Calculations on orthorhombic MgTe2Zn (Pmc21, #26) with r2SCAN+rVV10 yield an E_f of -0.76 eV per atom.